trigonal Nb$_{4}$W$_{2}$Mo$_{3}$ (P-3m1) was studied in mBEEF, where its calculated bandgap energy equals 0.00 eV.